BaSrBi2S5 (Cm), shear strain of +2.4% between the [100] and [010] directions by SevenNet-l3i5 (machine-learned potential) → energy relative to the unstrained cell 1.119 meV/atom, shear stress 0.498 GPa
Ba4Zn2Sb3P (Cm) by PET-MAD-S 1.6 (machine-learned potential) (remark: without LO-TO splitting) → top optical phonon 251 cm⁻¹